DFT results

| crystal | method | shortest C-Rh distance (adsorbate C, surface Rh) [Å] | maximum C–N bond distance in the adsorbate [Å] | r(C–C) within the adsorbate [Å] | adsorbate C–H bond length [Å] |
|---|---|---|---|---|---|
| CNC(CH3)NC adsorbed on Rh(111) | rev-vdW-DF2 | 2.01 | 1.34 | 1.49 | 1.10 |